marcasite ruthenium diphosphide, electrons
functional: r²SCAN with spin–orbit coupling
remark: The undoped crystal's own electrons and holes change the coefficient by 10 μV/K or more up to 10¹⁸ per cm³ at 600 K and up to 10¹⁹ at 900 K, and the second set's often at heavier doping and lower temperature too. Those values, of which some even have their sign reversed, hang on the gap, and on giving electrons and holes the same relaxation time. r2SCAN usually makes a gap too narrow. HSE06 gives these bands a gap of 1.05 eV
thermoelectric power (TEP) at 300 K with doping of 1e+18 per cubic centimetre: -528 uV/K
thermoelectric power (TEP) at 300 K with doping of 1e+19 per cubic centimetre: -331 uV/K
thermoelectric power (TEP) at 300 K with doping of 1e+20 per cubic centimetre: -150 uV/K
thermoelectric power (TEP) at 300 K with doping of 1e+21 per cubic centimetre: -41 uV/K